Computed values

1. Ba5Ag(110) (P4/mmm, tetragonal), 5.9 Å thick layer: DFT (r2SCAN) average nearest-neighbour interatomic distance 3.818 Å, extent of the slab's atomic coordinates along the surface normal 3.171 Å, minimum atomic pair distance r_min 3.282 Å